DFT results

The neutral indium vacancy (V(In)) in GaInPSb [R3m, no. 160] (28-site supercell) was studied in r²SCAN+SOC, where its N(E) within ~0.4 eV of E_F equals 0.198 states/eV per atom.
Within PBEsol, MoW2TaS8 [P-6m2, no. 187] is found to have a N(E) within ~0.4 eV of E_F of 0.174 states/eV per atom.